Computed values

Within r2SCAN+rVV10//rev-vdW-DF2, SiClF* → SiCl* + F* on the Ni/Si-terminated NiSi(010) surface (lattice parameters b < a < c) (remark: the same calculation in rev-vdW-DF2 missed its lab check) is found to have a barrier height from the adsorbed reactant to the transition state of 0.48 eV.